Calculations on Rh3Te8 (space group R-3) with r2SCAN+rVV10 yield a mismatch between the filled Rh d states and copper's of 0.35 eV.
With r2SCAN+rVV10, we obtain for RhTe2 (space group Pa-3) a mismatch between the filled Rh d states and copper's of 0.42 eV.
Calculations on NiAs-type RhTe with r2SCAN+rVV10 yield a mismatch between the filled Rh d states and copper's of 0.56 eV.